First-principles data

BaMn2O3 (space group Immm) was studied in r2SCAN+U shifted to the HSE06 gap, where its lowest photon energy with direct absorption coefficient α<sub>dir</sub> ≥ 1 μm⁻¹ equals 3.35 eV, its theoretical absorption onset relative to the band gap equals 0.67 eV, its lowest photon energy with direct absorption coefficient α<sub>dir</sub> ≥ 10 μm⁻¹ equals 4.59 eV, its absorption coefficient at 589 nm from direct transitions equals 0.00 per μm and its theoretical maximum power conversion efficiency of a 0.5 μm thick solar cell from direct absorption equals 1.8 %.
Within r2SCAN+U shifted to the HSE06 gap, TlFeCrF6 (space group Cc) is found to have a lowest photon energy with direct absorption coefficient α<sub>dir</sub> ≥ 1 μm⁻¹ of 4.21 eV, a theoretical absorption onset relative to the band gap of 0.88 eV, a lowest photon energy with direct absorption coefficient α<sub>dir</sub> ≥ 10 μm⁻¹ of 6.07 eV, an absorption coefficient at 589 nm from direct transitions of 0.00 per μm and a theoretical maximum power conversion efficiency of a 0.5 μm thick solar cell from direct absorption of 0.0 %.
Within r2SCAN shifted to the HSE06 gap+SOC, KPbBr3 (space group Cmcm) is found to have a lowest photon energy with direct absorption coefficient α<sub>dir</sub> ≥ 1 μm⁻¹ of 2.97 eV, a theoretical absorption onset relative to the band gap of 0.14 eV, a lowest photon energy with direct absorption coefficient α<sub>dir</sub> ≥ 10 μm⁻¹ of 3.37 eV, an absorption coefficient at 589 nm from direct transitions of 0.00 per μm and a theoretical maximum power conversion efficiency of a 0.5 μm thick solar cell from direct absorption of 4.8 %.
Cs3Ac(AsO4)2 (space group P-3m1) was studied in r2SCAN shifted to the HSE06 gap, where its lowest photon energy with direct absorption coefficient α<sub>dir</sub> ≥ 1 μm⁻¹ equals 6.69 eV, its theoretical absorption onset relative to the band gap equals 1.06 eV, its lowest photon energy with direct absorption coefficient α<sub>dir</sub> ≥ 10 μm⁻¹ equals 7.01 eV, its absorption coefficient at 589 nm from direct transitions equals 0.00 per μm and its theoretical maximum power conversion efficiency of a 0.5 μm thick solar cell from direct absorption equals 0.0 %.
Within r2SCAN shifted to the HSE06 gap, NpO<sub>4</sub>Rb<sub>2</sub>Sr (space group P2/m) is found to have a lowest photon energy with direct absorption coefficient α<sub>dir</sub> ≥ 1 μm⁻¹ of 3.37 eV, a theoretical absorption onset relative to the band gap of 0.27 eV, a lowest photon energy with direct absorption coefficient α<sub>dir</sub> ≥ 10 μm⁻¹ of 3.44 eV, an absorption coefficient at 589 nm from direct transitions of 0.00 per μm and a theoretical maximum power conversion efficiency of a 0.5 μm thick solar cell from direct absorption of 2.2 %.
TlCaTeI (space group R3m) was studied in r2SCAN+rVV10 shifted to the HSE06 gap, where its lowest photon energy with direct absorption coefficient α<sub>dir</sub> ≥ 1 μm⁻¹ equals 3.36 eV, its theoretical absorption onset relative to the band gap equals 0.72 eV, its lowest photon energy with direct absorption coefficient α<sub>dir</sub> ≥ 10 μm⁻¹ equals 3.53 eV, its absorption coefficient at 589 nm from direct transitions equals 0.00 per μm and its theoretical maximum power conversion efficiency of a 0.5 μm thick solar cell from direct absorption equals 2.3 %.
Within r2SCAN shifted to the HSE06 gap, δ-Gd<sub>6</sub>O<sub>12</sub>U is found to have a lowest photon energy with direct absorption coefficient α<sub>dir</sub> ≥ 1 μm⁻¹ of 4.36 eV, a theoretical absorption onset relative to the band gap of 0.76 eV, a lowest photon energy with direct absorption coefficient α<sub>dir</sub> ≥ 10 μm⁻¹ of 5.01 eV, an absorption coefficient at 589 nm from direct transitions of 0.00 per μm and a theoretical maximum power conversion efficiency of a 0.5 μm thick solar cell from direct absorption of 0.2 %.
O<sub>8</sub>PbRb<sub>2</sub>Se<sub>2</sub> (space group R-3m) was studied in r2SCAN shifted to the HSE06 gap, where its lowest photon energy with direct absorption coefficient α<sub>dir</sub> ≥ 1 μm⁻¹ equals 5.68 eV, its theoretical absorption onset relative to the band gap equals 0.41 eV, its lowest photon energy with direct absorption coefficient α<sub>dir</sub> ≥ 10 μm⁻¹ equals 5.83 eV, its absorption coefficient at 589 nm from direct transitions equals 0.00 per μm and its theoretical maximum power conversion efficiency of a 0.5 μm thick solar cell from direct absorption equals 0.0 %.
magnetoplumbite-type Ga<sub>12</sub>O<sub>19</sub>Pb was studied in r2SCAN shifted to the HSE06 gap, where its lowest photon energy with direct absorption coefficient α<sub>dir</sub> ≥ 1 μm⁻¹ equals 4.80 eV, its theoretical absorption onset relative to the band gap equals 0.76 eV, its lowest photon energy with direct absorption coefficient α<sub>dir</sub> ≥ 10 μm⁻¹ equals 5.33 eV, its absorption coefficient at 589 nm from direct transitions equals 0.00 per μm and its theoretical maximum power conversion efficiency of a 0.5 μm thick solar cell from direct absorption equals 0.0 %.
F<sub>4</sub>Fr<sub>3</sub>K (space group Cmmm) was studied in r2SCAN shifted to the HSE06 gap, where its lowest photon energy with direct absorption coefficient α<sub>dir</sub> ≥ 1 μm⁻¹ equals 6.61 eV, its theoretical absorption onset relative to the band gap equals 0.46 eV, its lowest photon energy with direct absorption coefficient α<sub>dir</sub> ≥ 10 μm⁻¹ equals 7.81 eV, its absorption coefficient at 589 nm from direct transitions equals 0.00 per μm and its theoretical maximum power conversion efficiency of a 0.5 μm thick solar cell from direct absorption equals 0.0 %.
Within r2SCAN+rVV10 shifted to the HSE06 gap, C<sub>15</sub>H<sub>12</sub>Br<sub>2</sub>N<sub>2</sub> (space group P-1) is found to have a lowest photon energy with direct absorption coefficient α<sub>dir</sub> ≥ 1 μm⁻¹ of 4.16 eV, a theoretical absorption onset relative to the band gap of 0.16 eV, a lowest photon energy with direct absorption coefficient α<sub>dir</sub> ≥ 10 μm⁻¹ of 4.75 eV, an absorption coefficient at 589 nm from direct transitions of 0.00 per μm and a theoretical maximum power conversion efficiency of a 0.5 μm thick solar cell from direct absorption of 0.0 %.
Within r2SCAN shifted to the HSE06 gap, Cd<sub>2</sub>O<sub>5</sub>U (space group C2/c) is found to have a lowest photon energy with direct absorption coefficient α<sub>dir</sub> ≥ 1 μm⁻¹ of 4.15 eV, a theoretical absorption onset relative to the band gap of 0.23 eV, a lowest photon energy with direct absorption coefficient α<sub>dir</sub> ≥ 10 μm⁻¹ of 4.72 eV, an absorption coefficient at 589 nm from direct transitions of 0.00 per μm and a theoretical maximum power conversion efficiency of a 0.5 μm thick solar cell from direct absorption of 0.0 %.
Al<sub>3</sub>FeO<sub>8</sub>Zn<sub>2</sub> (space group R-3m) was studied in r2SCAN+U shifted to the HSE06 gap, where its lowest photon energy with direct absorption coefficient α<sub>dir</sub> ≥ 1 μm⁻¹ equals 3.85 eV, its theoretical absorption onset relative to the band gap equals 0.12 eV, its lowest photon energy with direct absorption coefficient α<sub>dir</sub> ≥ 10 μm⁻¹ equals 4.90 eV, its absorption coefficient at 589 nm from direct transitions equals 0.00 per μm and its theoretical maximum power conversion efficiency of a 0.5 μm thick solar cell from direct absorption equals 0.2 %.
plumbous sulfate (space group Pnma) was studied in r2SCAN shifted to the HSE06 gap+SOC, where its lowest photon energy with direct absorption coefficient α<sub>dir</sub> ≥ 1 μm⁻¹ equals 5.29 eV, its theoretical absorption onset relative to the band gap equals 0.07 eV, its lowest photon energy with direct absorption coefficient α<sub>dir</sub> ≥ 10 μm⁻¹ equals 5.45 eV, its absorption coefficient at 589 nm from direct transitions equals 0.00 per μm and its theoretical maximum power conversion efficiency of a 0.5 μm thick solar cell from direct absorption equals 0.0 %.
Within r2SCAN+rVV10 shifted to the HSE06 gap, C<sub>11</sub>H<sub>14</sub>ClNO<sub>2</sub> (space group P2<sub>1</sub>) is found to have a lowest photon energy with direct absorption coefficient α<sub>dir</sub> ≥ 1 μm⁻¹ of 5.23 eV, a theoretical absorption onset relative to the band gap of 0.13 eV, a lowest photon energy with direct absorption coefficient α<sub>dir</sub> ≥ 10 μm⁻¹ of 5.23 eV, an absorption coefficient at 589 nm from direct transitions of 0.00 per μm and a theoretical maximum power conversion efficiency of a 0.5 μm thick solar cell from direct absorption of 0.0 %.
C<sub>14</sub>H<sub>30</sub>N<sub>4</sub>O<sub>10</sub> (space group P-1) was studied in r2SCAN+rVV10 shifted to the HSE06 gap, where its lowest photon energy with direct absorption coefficient α<sub>dir</sub> ≥ 1 μm⁻¹ equals 4.49 eV, its theoretical absorption onset relative to the band gap equals 0.00 eV, its lowest photon energy with direct absorption coefficient α<sub>dir</sub> ≥ 10 μm⁻¹ equals 4.49 eV, its absorption coefficient at 589 nm from direct transitions equals 0.00 per μm and its theoretical maximum power conversion efficiency of a 0.5 μm thick solar cell from direct absorption equals 0.0 %.